Computed values

Within r2SCAN+U, Ca2Fe10O17 (10-14) [P321] (remark: may be polar) is found to have a surface energy of 1.2 J/m².